Within r2SCAN meta-GGA, IrSi2(1 1 1) [#225] (6.6 Å thick) is found to have a work function φ of 5.1 eV.
A neutral As vacancy (next to 1 As and 4 Br) in a sheet of As4P3Br3 (30-atom cell) was studied in DFT-LDA (remark: doubtful), where its work function φ equals 5.9 eV.
A slab cut parallel to the (001) plane of Ir (slab thickness of about 10 Å) was studied in DFT (PBEsol), where its work function φ equals 5.7 eV.
RuFe(1 1 0) [#221] (6.3 Å thick) was studied in DFT (PBE), where its work function φ equals 4.9 eV.